First-principles data

GGA-PBEsol gives a neutral Ca-on-Sn antisite in CaLaInSn (space group F-43m) (32-atom cell, from the pure elements) (remark: doubtful) a formation energy of 0.9 eV.